* B2PTa5 (Fmmm), substitutional hafnium on the tantalum site (4-fold site), 1 of 20 replaced: r2SCAN meta-GGA ΔE_sub 0.66 eV
* Al5CuNi6 (Immm): TM (remark: doubtful: it includes the strain energy of another functional's geometry) enthalpy of formation -0.56 eV/atom